Calculated properties

With ωB97M-V//r²SCAN+rVV10, we obtain for trimethylgallium adsorbed on a full inhibitor layer of butanethiol (bound by BuSH + OH* → C4H9S* + H2O; 3.3 per nm²) on amorphous HfO2 with 6.7 OH per nm² (1.19 nm² cell) (remark: not checked against measurements; one patch of a glass that a learned potential made) a molecular adsorption energy (negative if bound) of -0.97 eV.